DFT results

- Al₃Zr (I4/mmm, No. 139), unsupported 1.27-nm-thick nanosheet with (110) faces, made, D0₂₃, 9 atomic layers, symmetric Al termination: DFT (r2SCAN) relaxed interlayer spacing (layers 1 and 2 from the top) 1.143 Å, relaxed interlayer spacing (layers 2 and 3 from the top) 1.572 Å, relaxed interlayer spacing (layers 3 and 4 from the top) 1.405 Å